Relaxed structures from a DFT study of these cases:
- C on O's site with added H near the interface of amorphous SiO2 on amorphous InGaZnO4
- C on O's site near the interface of amorphous SiO2 on amorphous InGaZnO4

They can include metastable forms and reference structures, such as a clean host or a free molecule. Learned potentials proposed many of the starting structures, and made any amorphous part.

A periodic cell (CGa20HIn20O149Si35Zn20, charge +2, net moment 1 μB), relaxed in r2SCAN:
246
Lattice="11 0 0 0 11 0 0 0 26.3236" pbc="T T T"
Si 9.328 10.094 0.083
O 4.725 10.287 0.096
O 7.636 9.987 0.191
O 9.813 0.559 0.395
O 6.735 1.886 0.423
Zn 0.478 5.8 0.447
Zn 8.842 2.126 0.509
O 1.568 7.49 0.519
O 4.653 3.746 0.554
Ga 6.269 0.154 0.724
O 2.153 2.501 0.691
O 2.068 10.413 0.81
In 5.429 5.797 0.86
O 9.583 6.042 0.935
O 6.655 7.472 1.126
O 10.019 9.071 1.167
In 8.652 7.58 1.837
Ga 0.917 8.791 1.847
Zn 3.024 3.872 1.907
O 9.049 3.248 2.065
O 1.065 4.726 2.067
In 1.886 1.033 2.158
O 6.027 10.817 2.497
O 4.306 5.429 2.609
Ga 10.679 3.627 2.748
Zn 4.586 9.439 2.67
O 2.691 8.522 2.834
O 5.974 2.871 3.11
O 10.943 7.569 3.071
O 0.701 10.296 3.157
O 0.473 2.073 3.313
Zn 7.831 2.523 3.317
O 3.494 10.986 3.341
O 3.153 2.562 3.417
Zn 0.756 5.929 3.643
Zn 3.691 7.018 3.584
O 8.12 8.568 3.601
Ga 5.547 4.538 3.727
O 6.998 5.674 3.825
Zn 7.428 10.338 3.802
In 5.029 1.258 4.016
O 8.525 0.914 4.135
Ga 2.229 9.916 4.147
O 10.307 4.62 4.344
O 5.088 8.271 4.267
In 10.606 0.657 4.593
O 2.37 6.121 4.73
Zn 6.816 7.455 4.744
In 9.901 8.263 4.747
Ga 2.492 2.21 5.115
In 8.36 4.947 5.281
O 6.218 10.944 5.279
O 1.69 0.566 5.445
O 4.78 4.647 5.396
O 7.235 3.191 5.519
O 2.52 9.078 5.723
O 8.548 6.968 5.803
O 10.043 10.016 5.757
O 4.18 1.881 5.935
Ga 1.91 7.419 6.048
Zn 5.078 9.397 5.95
O 1.772 3.618 6.085
Zn 10.829 3.767 6.114
O 0.133 7.166 6.105
O 10.093 1.97 6.191
Ga 3.115 4.931 6.167
In 7.928 1.278 6.259
Ga 5.606 3.53 6.701
O 6.221 8.056 6.947
O 9.418 4.794 7.196
O 2.97 6.482 7.205
In 2.042 10.527 7.324
Ga 9.822 6.692 7.38
O 6.154 1.906 7.564
O 4.217 10.175 7.562
Ga 4.57 0.988 7.687
O 3.92 4.051 7.737
O 6.587 4.894 7.655
Zn 9.976 9.99 7.697
O 7.891 10.758 7.839
Zn 5.575 6.492 7.961
Ga 7.456 8.925 8.002
Zn 10.516 1.872 8.176
O 9.174 8.266 8.189
O 0.319 0.154 8.384
O 8.616 2.257 8.356
O 1.558 8.8 8.442
O 2.876 1.387 8.482
Ga 2.561 3.214 8.614
Ga 7.957 3.992 8.581
O 0.069 6.239 8.757
O 0.719 3.38 8.893
In 1.966 6.864 9.03
Ga 7.134 1.185 9.184
O 4.535 7.444 9.32
O 5.239 0.612 9.638
Ga 10.703 4.729 9.709
O 6.889 8.915 9.767
In 4.877 9.516 9.819
O 6.811 3.083 9.908
O 8.874 4.949 9.903
Zn 1.004 9.736 10.02
C 3.702 6.78 10.216
O 3.366 3.343 10.419
Zn 5.259 3.947 10.65
O 3.022 10.196 10.724
O 7.828 0.517 10.802
In 3.393 1.232 10.755
O 6.146 5.741 10.926
O 10.421 10.299 10.89
In 8.461 9.469 11.078
H 2.307 7.806 11.219
O 9.824 2.534 11.348
Ga 7.938 5.774 11.328
O 0.464 5.02 11.392
O 1.546 8.315 11.585
Ga 10.642 0.938 11.735
In 7.778 2.414 11.71
Zn 1.866 3.703 11.667
O 8.867 7.301 11.737
O 1.394 1.685 11.814
Ga 4.763 6.632 11.86
O 4.905 8.55 12.124
O 5.695 2.445 12.259
O 7.945 4.398 12.629
Zn 10.138 3.974 12.652
In 0.498 6.843 12.678
In 2.977 9.609 12.821
O 3.638 0.897 12.963
O 7.77 9.45 13.097
O 4.695 5.307 13.206
O 2.433 6.504 13.323
O 9.962 0.154 13.365
Si 5.112 1.447 13.464
O 2.498 3.835 13.502
O 6.005 0.098 13.586
Ga 5.914 9.158 13.614
O 10.23 5.613 13.749
Zn 8.685 7.807 13.667
O 10.595 8.483 13.678
O 1.392 10.512 13.864
Zn 7.966 0.199 13.969
In 1.817 1.819 14.033
Si 3.204 5.239 13.961
O 8.162 2.135 14.127
O 10.813 2.728 14.068
In 6.335 3.963 14.085
Si 10.864 10.013 14.136
O 6.594 7.57 14.364
O 4.145 9.237 14.559
O 5.125 2.414 14.726
Si 9.496 2.576 15.008
Si 9.798 5.495 15.306
O 3.426 5.432 15.539
O 8.685 6.699 15.488
O 9.123 4.057 15.579
O 6.49 5.191 15.639
Si 7.009 6.679 15.663
O 10.36 10.072 15.683
O 2.145 1.978 15.994
Si 4.089 9.674 16.149
O 9.799 1.579 16.233
O 0.11 5.703 16.182
O 5.435 10.553 16.297
O 7.931 10.818 16.417
O 2.767 10.494 16.532
Si 9.537 0.043 16.675
O 6.63 7.396 17.045
O 4.441 3.654 17.134
Si 3.608 5.012 17.09
O 4.218 8.421 17.133
Si 2.489 0.976 17.186
Si 6.555 0.156 17.273
O 6.342 1.745 17.452
O 2.111 4.881 17.716
Si 0.623 5.507 17.7
Si 5.255 7.456 17.914
Si 4.991 2.457 18.034
O 4.47 6.057 17.984
O 3.813 1.347 18.065
O 1.271 0.908 18.24
O 9.926 10.764 18.198
O 0.626 7.008 18.303
O 10.572 4.569 18.495
O 6.551 10.451 18.723
Si 10.921 0.716 19.08
O 10.075 2.079 19.273
O 5.751 8.028 19.351
O 5.383 3.028 19.498
O 2.646 8.123 19.622
Si 1.202 7.398 19.749
Si 10.325 3.589 19.762
Si 5.918 9.558 19.915
O 4.4 9.963 20.329
O 3.115 3.966 20.414
O 0.258 0.05 20.497
O 0.208 8.413 20.516
O 1.387 6.034 20.582
O 0.642 3.534 20.681
Si 4.689 3.827 20.707
O 9.082 4.122 20.673
O 5.231 5.349 20.882
Si 3.367 8.852 20.885
Si 1.788 4.564 21.089
O 6.78 9.726 21.258
Si 0.636 9.742 21.355
O 2.216 9.633 21.709
O 4.064 7.679 21.779
O 4.911 3.011 22.081
Si 5.017 6.408 22.086
Si 8.803 3.959 22.258
O 6.493 6.951 22.409
O 7.507 3.046 22.515
O 1.95 4.694 22.685
O 10.86 9.805 22.749
O 6.085 0.816 22.813
O 8.913 8.032 22.832
Si 6.778 10.356 22.77
O 10.147 3.388 22.949
Si 6.096 2.408 22.991
O 8.55 5.398 23.027
O 8.355 10.604 23.104
Si 7.865 6.876 23.212
O 4.389 5.578 23.361
Si 9.45 9.462 23.407
O 6.092 9.382 23.842
Si 2.939 5.042 23.896
O 5.781 2.82 24.529
Si 10.57 3.414 24.514
O 2.356 6.311 24.748
O 0.743 2.335 24.773
O 2.989 3.673 24.779
O 7.583 6.919 24.822
O 9.685 9.387 24.997
O 2.981 0.895 25.121
O 10.902 4.912 25.096
O 2.826 9.073 25.065
O 9.133 3.155 25.264
Si 2.245 2.35 25.393
In 8.716 5.248 25.59
In 6.205 8.452 25.62
Si 2.761 7.563 25.698
Si 3.135 10.455 25.893
Si 5.957 3.191 26.085
O 4.318 7.285 26.169
O 6.893 4.529 26.29

A periodic cell (CGa20HIn20O149Si35Zn20, charge +2, net moment 1 μB), relaxed in r2SCAN:
246
Lattice="11 0 0 0 11 0 0 0 26.3236" pbc="T T T"
Si 9.357 10.064 0.131
O 4.749 10.223 0.128
O 7.663 9.912 0.219
O 6.734 1.825 0.398
Zn 8.84 2.099 0.532
O 1.561 7.409 0.526
O 9.799 0.516 0.553
O 4.668 3.672 0.591
Zn 0.443 5.73 0.588
O 2.155 2.43 0.742
Ga 6.3 0.089 0.762
O 2.094 10.348 0.821
In 5.405 5.731 0.918
O 9.53 5.959 0.985
O 6.574 7.455 1.172
O 10.04 8.984 1.167
In 8.597 7.559 1.762
Ga 0.94 8.661 1.881
Zn 2.98 3.797 1.961
In 1.897 0.92 2.202
O 9.052 3.122 2.168
O 1.044 4.631 2.19
O 6.069 10.702 2.534
O 4.255 5.313 2.653
Zn 4.628 9.29 2.663
Ga 10.699 3.48 2.842
O 2.765 8.386 2.823
O 0.022 7.407 3.067
O 5.991 2.68 3.197
O 0.77 10.171 3.154
Zn 7.844 2.265 3.338
O 3.514 10.861 3.342
O 0.49 1.924 3.4
O 3.17 2.493 3.5
O 8.148 8.443 3.599
Ga 5.453 4.346 3.741
Zn 3.672 6.899 3.716
O 6.941 5.442 3.776
Zn 0.778 5.801 3.861
Zn 7.386 10.165 3.911
In 5.033 1.072 4.08
Ga 2.279 9.74 4.154
O 8.534 0.71 4.257
O 5.152 8.113 4.283
O 10.345 4.388 4.477
Zn 6.827 7.245 4.648
In 10.636 0.476 4.668
In 9.906 8.029 4.72
O 2.405 6.064 4.925
Ga 2.534 2.127 5.187
In 8.345 4.738 5.171
O 4.72 4.495 5.439
O 6.152 10.747 5.375
O 1.766 0.467 5.468
O 7.196 3.006 5.652
O 8.466 6.772 5.739
O 2.743 8.901 5.704
O 10.57 9.673 5.7
O 4.241 1.775 6.012
O 0.081 6.786 6.006
Zn 5.026 9.148 6.042
O 10.079 1.732 6.319
O 1.821 3.447 6.337
Zn 10.805 3.537 6.3
Ga 3.115 4.911 6.306
Ga 1.802 7.4 6.343
In 7.904 1.105 6.395
Ga 5.585 3.355 6.679
O 9.221 4.552 7.146
O 6.154 7.91 7.176
In 2.071 10.371 7.266
Ga 9.793 6.388 7.358
O 2.774 6.276 7.492
O 8.328 10.403 7.509
Zn 10.21 9.516 7.608
O 6.136 1.738 7.75
O 4.221 10.036 7.74
Ga 4.533 0.866 7.767
O 3.943 3.823 7.845
O 6.427 4.725 7.828
O 1.276 8.49 7.89
Ga 7.539 8.816 7.954
O 9.157 7.916 8.23
Zn 10.354 1.467 8.303
Ga 2.33 2.997 8.421
Zn 5.785 6.479 8.423
O 0.399 10.869 8.424
O 2.819 1.21 8.476
Ga 7.979 3.914 8.541
O 8.514 2.087 8.553
O 0.044 5.695 8.601
O 0.537 3.014 8.866
In 1.557 6.884 9.19
Zn 4.997 3.802 9.548
O 4.215 7.389 9.482
Ga 6.921 1.394 9.576
O 6.879 9.21 9.677
O 5.118 0.663 9.87
Ga 10.66 4.323 9.884
O 8.853 4.883 9.911
In 4.798 9.546 9.894
O 6.725 3.242 9.999
Zn 0.92 9.893 10.084
O 3.231 3.296 10.255
O 6.347 6.322 10.477
C 3.528 6.767 10.489
O 1 8.112 10.78
O 10.263 10.611 10.755
In 3.195 1.245 10.873
O 2.876 10.102 10.866
In 8.439 9.672 10.978
O 7.82 0.838 11.131
H 3.013 7.527 11.079
Zn 2.713 4.877 11.237
O 0.706 5.186 11.183
Ga 8.024 5.965 11.175
O 9.983 2.912 11.353
O 8.998 7.445 11.647
Ga 10.563 1.168 11.704
In 7.893 2.968 11.826
Ga 5.193 6.808 11.806
O 1.348 1.594 11.89
O 4.976 8.657 12.079
In 0.152 7.069 12.294
O 5.822 2.626 12.427
O 7.553 4.901 12.613
Zn 0.342 4.06 12.798
In 2.872 9.241 12.886
O 7.712 9.563 12.931
O 3.691 1.058 12.962
O 2.38 4.545 13.191
O 4.641 5.783 13.216
O 10.007 0.274 13.311
O 2.318 7.188 13.304
Zn 7.969 0.457 13.417
Si 5.144 1.601 13.519
O 10.412 5.652 13.635
Zn 8.597 7.96 13.6
O 10.495 8.59 13.592
Ga 5.912 9.363 13.635
O 6.032 0.246 13.685
O 8.306 2.313 13.915
Si 3.091 5.841 13.885
O 1.397 10.404 13.863
In 1.857 1.582 13.988
In 6.036 4.187 14.032
O 10.994 2.722 14.1
Si 10.81 10.08 14.103
O 6.607 7.742 14.321
O 4.174 9.37 14.561
O 5.011 2.548 14.795
Si 9.572 2.671 14.903
Si 9.855 5.596 15.16
O 8.691 6.764 15.313
O 9.216 4.154 15.459
O 3.33 5.775 15.473
O 6.444 5.34 15.597
Si 7.026 6.801 15.599
O 10.281 10.146 15.627
O 2.165 2.094 15.884
O 9.734 1.657 16.141
O 0.071 5.86 16.163
Si 4.096 9.826 16.154
O 5.419 10.711 16.334
O 2.761 10.641 16.516
Si 9.499 0.135 16.648
O 7.907 10.881 16.584
O 4.407 3.862 17.004
Si 3.576 5.225 17.004
O 6.66 7.531 16.983
Si 2.501 1.149 17.131
O 4.221 8.563 17.122
Si 6.529 0.321 17.326
O 6.341 1.926 17.396
O 2.097 5.029 17.642
Si 0.584 5.605 17.67
Si 4.988 2.675 17.918
O 4.476 6.213 17.925
Si 5.287 7.6 17.868
O 3.818 1.558 17.988
O 10.034 10.852 18.13
O 1.292 1.145 18.192
O 0.581 7.068 18.352
O 10.583 4.611 18.47
O 6.427 10.686 18.811
Si 10.97 0.818 19.037
O 10.055 2.134 19.284
O 5.783 8.168 19.301
O 5.378 3.249 19.382
O 2.623 8.123 19.693
Si 10.342 3.645 19.752
Si 1.157 7.436 19.804
Si 5.872 9.674 19.941
O 0.371 0.114 20.422
O 3.141 4.118 20.409
O 4.346 9.997 20.39
O 0.169 8.48 20.538
O 0.678 3.553 20.643
Si 4.72 3.949 20.663
O 9.133 4.195 20.706
O 1.302 6.081 20.665
O 5.286 5.452 20.896
Si 3.34 8.867 20.95
Si 1.782 4.609 21.102
Si 0.624 9.818 21.343
O 6.743 9.765 21.291
O 4.073 7.716 21.843
O 2.18 9.636 21.775
O 4.975 3.067 21.995
Si 5.028 6.446 22.142
Si 8.842 3.993 22.285
O 7.548 3.07 22.527
O 6.493 6.984 22.528
O 1.947 4.64 22.703
O 10.786 9.956 22.694
O 6.056 0.858 22.805
Si 6.728 10.386 22.807
O 8.926 8.075 22.889
Si 6.11 2.452 22.962
O 10.181 3.417 22.985
O 8.573 5.423 23.086
O 8.293 10.631 23.181
Si 7.894 6.91 23.28
O 4.382 5.551 23.366
Si 9.439 9.532 23.43
Si 2.936 5.004 23.909
O 6.027 9.427 23.886
O 5.78 2.853 24.505
Si 10.593 3.381 24.556
O 2.339 6.282 24.726
O 0.756 2.288 24.812
O 2.986 3.644 24.817
O 7.63 6.947 24.896
O 9.763 9.476 25.006
O 2.847 9.019 25.087
O 3.01 0.857 25.157
O 10.917 4.858 25.189
O 9.142 3.099 25.279
Si 2.26 2.306 25.436
In 8.717 5.2 25.596
In 6.147 8.419 25.63
Si 2.75 7.503 25.704
Si 3.158 10.403 25.913
Si 5.959 3.15 26.079
O 4.305 7.199 26.173
O 6.891 4.493 26.307

A periodic cell (CGa20HIn20O149Si35Zn20, charge +3), relaxed in r2SCAN:
246
Lattice="11 0 0 0 11 0 0 0 26.3236" pbc="T T T"
Si 9.341 10.094 0.107
O 4.755 10.291 0.092
O 7.648 9.98 0.208
O 9.819 0.555 0.446
O 6.758 1.904 0.462
Zn 8.886 2.143 0.541
Zn 0.488 5.819 0.495
O 1.582 7.503 0.517
O 4.669 3.758 0.599
Ga 6.295 0.165 0.726
O 2.181 2.517 0.727
O 2.104 10.411 0.833
In 5.42 5.812 0.885
O 9.588 6.059 0.958
O 6.623 7.504 1.159
O 10.033 9.065 1.19
In 8.625 7.592 1.824
Ga 0.948 8.786 1.847
Zn 3.056 3.888 1.94
O 9.121 3.299 2.078
O 1.131 4.779 2.134
In 1.94 1.034 2.181
O 6.055 10.817 2.501
O 4.342 5.45 2.674
Zn 4.639 9.413 2.669
Ga 10.742 3.675 2.787
O 2.768 8.495 2.839
O 0.043 7.569 3.104
O 6.021 2.887 3.167
O 0.759 10.282 3.175
O 0.526 2.101 3.316
Zn 7.88 2.564 3.284
O 3.535 10.976 3.359
O 3.203 2.576 3.453
O 8.161 8.555 3.614
Zn 0.886 5.969 3.741
Zn 3.734 7.022 3.701
Ga 5.589 4.558 3.773
Zn 7.478 10.329 3.769
O 7.051 5.677 3.899
In 5.075 1.244 4.016
O 8.569 0.926 4.072
Ga 2.294 9.858 4.14
O 5.152 8.286 4.311
O 10.39 4.652 4.408
In 10.65 0.66 4.547
In 9.952 8.258 4.736
Zn 6.867 7.46 4.796
O 2.442 6.186 4.928
Ga 2.556 2.224 5.144
O 6.293 10.937 5.282
O 1.711 0.592 5.43
O 4.819 4.625 5.449
In 8.428 4.995 5.356
O 7.323 3.207 5.566
O 10.033 10.039 5.728
O 2.632 9.087 5.751
O 4.236 1.856 5.945
O 8.606 7.02 5.876
Zn 5.12 9.399 5.979
Zn 10.913 3.768 6.128
In 7.975 1.254 6.165
O 10.151 1.973 6.158
O 0.179 7.262 6.163
O 1.883 3.592 6.251
Ga 3.208 4.977 6.285
Ga 1.955 7.493 6.321
Ga 5.716 3.55 6.728
O 6.222 8.033 7.031
O 9.564 4.868 7.264
In 2.036 10.59 7.271
O 2.92 6.403 7.448
Ga 9.95 6.77 7.473
O 6.209 1.859 7.584
O 6.72 4.931 7.597
Zn 9.969 9.987 7.645
O 4.294 10.221 7.612
Ga 4.551 1.062 7.708
O 4.051 3.969 7.839
O 7.966 10.768 7.809
Ga 7.457 8.948 8.008
Zn 10.57 1.842 8.128
O 8.709 2.317 8.302
Zn 5.808 6.523 8.268
O 9.178 8.291 8.322
O 1.606 8.819 8.296
O 0.298 0.108 8.424
O 2.772 1.349 8.363
Ga 2.506 3.174 8.45
Ga 8.088 4.067 8.522
O 0.707 3.35 8.842
O 0.299 6.355 8.847
Ga 7.331 1.24 9.052
In 2.216 7.138 9.303
O 4.331 7.506 9.5
Ga 10.848 4.783 9.62
O 4.984 0.855 9.745
O 6.752 9.056 9.737
In 4.72 9.69 9.706
O 6.882 3.153 9.823
O 9.037 4.872 9.91
Zn 0.919 9.682 9.946
Zn 5.094 3.043 10.295
O 6.633 6.252 10.262
O 3.185 3.236 10.369
O 7.812 0.575 10.702
In 3.057 1.112 10.825
O 2.828 10.091 10.751
O 10.39 10.238 10.94
In 8.41 9.521 10.967
Ga 5.264 7.092 11.059
Ga 8.101 5.774 11.236
O 1.554 7.92 11.198
O 0.474 4.965 11.373
O 9.775 2.481 11.454
In 7.744 2.496 11.636
Zn 1.823 3.643 11.713
H 3.171 5.508 11.674
O 9.036 7.289 11.743
Ga 10.551 0.868 11.796
O 1.262 1.666 11.891
O 4.886 8.677 11.982
C 4.15 5.829 12.092
O 5.712 2.461 12.175
In 0.19 6.903 12.411
O 7.845 4.471 12.567
Zn 10.226 3.922 12.663
In 2.732 8.982 12.735
O 7.675 9.502 12.93
O 3.575 1.161 12.963
O 4.325 5.595 13.302
O 9.927 0.133 13.446
Si 5.09 1.554 13.409
Ga 5.809 9.262 13.536
O 5.944 0.171 13.567
O 2.26 3.995 13.587
O 2.054 6.747 13.581
Zn 8.582 7.907 13.641
O 10.226 5.552 13.731
O 10.489 8.456 13.712
O 1.382 10.334 13.746
Zn 7.912 0.177 13.947
In 1.812 1.737 14.06
O 10.836 2.704 14.144
O 8.185 2.116 14.161
Si 2.741 5.414 14.175
Si 10.85 9.962 14.164
In 6.766 3.784 14.377
O 6.62 7.755 14.377
O 4.067 9.202 14.453
O 5.211 2.508 14.681
Si 9.527 2.541 15.056
Si 9.757 5.489 15.271
O 9.001 4.046 15.515
O 6.279 5.335 15.484
O 8.622 6.662 15.452
Si 6.95 6.757 15.624
O 3.249 5.531 15.662
O 10.404 10.085 15.727
O 2.1 1.955 16.009
Si 4.043 9.627 16.059
O 0.04 5.605 16.204
O 5.408 10.491 16.214
O 9.767 1.577 16.305
O 7.906 10.807 16.371
O 2.742 10.469 16.469
Si 9.511 0.018 16.701
O 6.592 7.382 17.049
O 4.174 8.368 17.04
O 4.371 3.657 17.131
Si 6.499 0.132 17.21
Si 2.446 0.921 17.181
Si 3.524 5.009 17.183
O 6.266 1.729 17.36
Si 0.543 5.46 17.742
O 2.033 4.826 17.8
Si 5.202 7.455 17.901
O 3.768 1.314 18.047
Si 4.934 2.437 18.013
O 4.418 6.054 18.033
O 1.218 0.818 18.215
O 9.852 10.733 18.23
O 0.565 6.973 18.309
O 10.485 4.53 18.525
O 6.486 10.465 18.673
Si 10.886 0.665 19.1
O 10.063 2.039 19.304
O 5.7 8.054 19.319
O 5.355 2.991 19.472
O 2.609 8.108 19.597
Si 1.173 7.369 19.749
Si 10.299 3.548 19.806
Si 5.873 9.581 19.892
O 4.352 9.965 20.308
O 3.122 3.938 20.437
O 0.251 0.003 20.506
O 0.181 8.372 20.532
O 1.388 6.003 20.57
O 0.642 3.508 20.682
Si 4.7 3.796 20.71
O 9.068 4.081 20.726
O 5.252 5.316 20.866
Si 3.348 8.824 20.864
Si 1.786 4.539 21.099
O 6.745 9.758 21.226
Si 0.623 9.697 21.372
O 4.076 7.651 21.729
O 2.203 9.578 21.717
O 4.947 2.987 22.08
Si 5.026 6.384 22.064
Si 8.81 3.938 22.317
O 6.5 6.924 22.402
O 7.53 3.009 22.585
O 1.939 4.679 22.695
O 10.857 9.777 22.767
Si 6.769 10.341 22.763
O 6.077 0.798 22.867
O 8.911 8.008 22.863
Si 6.103 2.391 23.032
O 10.176 3.398 22.988
O 8.543 5.379 23.081
O 8.349 10.578 23.087
Si 7.853 6.863 23.238
O 4.384 5.564 23.337
Si 9.443 9.446 23.423
O 6.097 9.338 23.817
Si 2.936 5.049 23.895
O 5.77 2.821 24.565
Si 10.593 3.422 24.555
O 2.36 6.335 24.725
O 0.759 2.338 24.82
O 2.995 3.696 24.805
O 7.562 6.917 24.848
O 9.687 9.401 25.014
O 10.924 4.915 25.149
O 2.844 9.089 25.069
O 3.004 0.913 25.152
O 9.147 3.162 25.29
Si 2.266 2.367 25.426
In 8.726 5.254 25.61
In 6.19 8.46 25.623
Si 2.768 7.574 25.687
Si 3.159 10.464 25.903
Si 5.97 3.203 26.117
O 4.321 7.281 26.162
O 6.9 4.545 26.32

A periodic cell (CGa20HIn20O149Si35Zn20, charge +3), relaxed in r2SCAN:
246
Lattice="11 0 0 0 11 0 0 0 26.3236" pbc="T T T"
Si 9.346 10.117 0.11
O 7.652 9.985 0.216
O 4.731 10.276 0.16
O 6.754 1.903 0.44
O 9.808 0.573 0.495
Zn 0.49 5.799 0.5
O 1.593 7.479 0.522
Zn 8.864 2.163 0.572
O 4.68 3.756 0.597
Ga 6.297 0.168 0.728
O 2.189 2.5 0.743
O 2.065 10.396 0.834
In 5.439 5.807 0.878
O 9.587 6.036 0.956
O 6.649 7.495 1.158
O 10.053 9.069 1.167
In 8.661 7.597 1.817
Ga 0.952 8.785 1.833
Zn 3.052 3.883 1.94
O 1.118 4.753 2.141
In 1.913 1.018 2.188
O 9.111 3.262 2.151
O 6.066 10.835 2.509
Zn 4.629 9.433 2.616
O 4.328 5.448 2.659
Ga 10.752 3.638 2.812
O 2.755 8.51 2.821
O 0.014 7.552 3.069
O 6.025 2.876 3.156
O 0.753 10.269 3.208
O 0.548 2.078 3.374
Zn 7.882 2.517 3.377
O 3.518 10.991 3.35
O 3.215 2.612 3.499
O 8.197 8.565 3.614
Ga 5.569 4.543 3.743
Zn 0.852 5.963 3.743
Zn 3.715 7.036 3.671
Zn 7.469 10.322 3.788
O 7.03 5.661 3.87
In 5.07 1.246 4.008
Ga 2.301 9.846 4.146
O 8.588 0.883 4.16
O 5.15 8.286 4.25
O 10.42 4.599 4.442
In 10.675 0.63 4.612
Zn 6.88 7.467 4.714
In 10.001 8.242 4.744
O 2.403 6.22 4.885
Ga 2.569 2.21 5.175
In 8.43 4.939 5.274
O 6.255 10.934 5.277
O 4.818 4.649 5.447
O 1.755 0.586 5.498
O 7.321 3.161 5.54
O 8.634 6.96 5.803
O 2.674 9.086 5.751
O 10.126 9.984 5.777
Zn 5.103 9.408 5.938
O 4.272 1.909 5.978
Ga 3.145 5.014 6.12
O 10.179 1.917 6.235
Zn 10.897 3.718 6.196
O 0.233 7.169 6.162
In 7.984 1.211 6.251
O 1.923 3.596 6.325
Ga 1.985 7.555 6.484
Ga 5.675 3.463 6.676
O 6.224 8.028 6.922
O 9.454 4.772 7.212
O 3.257 6.435 7.324
In 2.116 10.53 7.329
Ga 9.878 6.679 7.376
O 6.239 1.827 7.547
O 6.603 4.894 7.611
Zn 5.34 6.419 7.551
O 4.308 10.157 7.646
Ga 4.614 0.99 7.724
Zn 9.963 9.926 7.694
O 7.947 10.684 7.84
O 4.154 3.967 7.968
Ga 7.459 8.844 8.019
Zn 10.545 1.735 8.207
O 9.183 8.2 8.246
O 1.671 8.614 8.261
O 0.378 0.002 8.432
O 2.873 1.362 8.427
O 8.669 2.233 8.361
Ga 2.526 3.191 8.465
Ga 8.011 3.998 8.498
O 0.137 6.156 8.743
O 0.687 3.285 8.843
Ga 7.185 1.206 9.151
In 1.881 6.867 9.416
O 4.501 7.496 9.406
O 5.222 0.715 9.68
Ga 10.695 4.625 9.657
O 6.806 3.121 9.824
O 6.881 8.923 9.784
Zn 5.144 4.053 9.868
O 8.892 4.934 9.858
In 4.926 9.638 9.861
Zn 1.026 9.688 9.981
C 3.843 6.818 10.231
O 3.27 3.374 10.342
O 2.971 10.21 10.646
O 7.82 0.552 10.777
In 3.344 1.284 10.75
O 6.199 5.765 10.799
O 10.424 10.286 10.885
In 8.453 9.536 11.067
O 9.789 2.548 11.329
O 0.444 5.021 11.325
Ga 7.968 5.729 11.274
O 1.528 8.11 11.342
In 7.72 2.482 11.645
Zn 1.832 3.702 11.633
Ga 10.598 0.947 11.725
O 8.943 7.26 11.726
O 1.352 1.694 11.802
Ga 4.991 6.631 11.881
O 4.877 8.568 12.067
O 5.745 2.411 12.341
H 2.552 6.769 12.448
In 0.099 6.976 12.363
O 7.959 4.418 12.611
Zn 10.135 3.968 12.663
In 2.854 9.526 12.699
O 3.612 0.871 12.899
O 7.7 9.452 13.043
O 4.631 5.37 13.189
O 9.88 0.169 13.339
O 2.26 6.481 13.327
Si 5.065 1.415 13.471
O 2.466 3.833 13.468
O 5.962 0.072 13.638
Ga 5.829 9.178 13.604
O 10.297 5.619 13.728
Zn 8.591 7.856 13.679
O 10.501 8.516 13.669
O 1.327 10.497 13.772
Zn 7.909 0.217 13.982
In 1.797 1.798 14.008
Si 3.186 5.2 13.954
O 10.773 2.7 14.058
In 6.361 3.815 14.099
Si 10.798 10.04 14.114
O 8.103 2.169 14.162
O 6.488 7.525 14.245
O 4.042 9.227 14.489
O 4.989 2.375 14.738
Si 9.464 2.597 15.018
Si 9.777 5.533 15.259
O 8.596 6.694 15.376
O 9.105 4.095 15.543
O 3.319 5.465 15.516
O 6.408 5.158 15.557
Si 6.914 6.647 15.567
O 10.333 10.125 15.667
O 2.068 1.994 15.966
Si 4.007 9.663 16.093
O 0.017 5.779 16.218
O 9.742 1.612 16.255
O 5.387 10.493 16.263
O 7.882 10.831 16.372
O 2.706 10.516 16.463
Si 9.486 0.068 16.673
O 6.528 7.397 16.926
O 4.361 3.666 17.096
Si 3.528 5.023 17.076
O 4.111 8.402 17.07
Si 6.491 0.151 17.23
Si 2.424 0.983 17.152
O 6.259 1.742 17.376
O 2.037 4.893 17.698
Si 0.547 5.524 17.722
O 4.413 6.063 17.948
Si 5.184 7.469 17.85
O 3.747 1.353 18.028
Si 4.925 2.465 17.991
O 1.203 0.898 18.197
O 9.858 10.77 18.194
O 0.569 7.005 18.359
O 10.522 4.555 18.511
O 6.514 10.482 18.694
Si 10.877 0.704 19.076
O 10.04 2.069 19.3
O 5.724 8.052 19.264
O 5.345 3.034 19.448
O 2.619 8.096 19.642
Si 10.307 3.577 19.788
Si 1.174 7.379 19.797
Si 5.887 9.567 19.878
O 4.367 9.958 20.293
O 3.116 3.973 20.422
O 0.258 0.025 20.473
O 1.365 6.015 20.627
O 0.191 8.396 20.572
O 0.643 3.51 20.679
Si 4.695 3.832 20.686
O 9.088 4.12 20.725
O 5.244 5.353 20.86
Si 3.358 8.843 20.884
Si 1.781 4.541 21.109
O 6.739 9.718 21.233
Si 0.635 9.742 21.369
O 2.216 9.627 21.719
O 4.095 7.685 21.767
O 4.949 3.018 22.056
Si 5.032 6.401 22.076
Si 8.823 3.955 22.311
O 6.512 6.929 22.422
O 7.531 3.04 22.578
O 1.95 4.643 22.708
Si 6.761 10.351 22.75
O 6.076 0.815 22.809
O 10.86 9.843 22.761
O 8.929 8.037 22.865
Si 6.101 2.407 23.001
O 10.173 3.391 22.998
O 8.572 5.398 23.088
O 8.339 10.6 23.07
Si 7.878 6.882 23.236
O 4.391 5.563 23.341
Si 9.45 9.487 23.412
O 6.088 9.385 23.843
Si 2.948 5.033 23.899
O 5.761 2.81 24.543
Si 10.6 3.412 24.562
O 2.372 6.319 24.729
O 0.766 2.327 24.832
O 3.005 3.684 24.822
O 7.593 6.939 24.848
O 9.693 9.459 25.003
O 10.936 4.907 25.146
O 2.847 9.076 25.084
O 3.008 0.898 25.173
O 9.16 3.157 25.312
Si 2.272 2.356 25.438
In 8.736 5.255 25.59
In 6.213 8.456 25.622
Si 2.779 7.556 25.692
Si 3.147 10.448 25.922
Si 5.968 3.201 26.091
O 4.336 7.277 26.166
O 6.901 4.544 26.282
